When S at the Σ5 (310)[001] symmetric tilt grain boundary in fcc Ir (substituting on the most open Ir site, one solute atom per 0.94 nm²) is calculated with r2SCAN (remark: this method missed its lab check), the segregation energy relative to a substitutional site in bulk Ir (negative = favorable segregation) is -1.49 eV.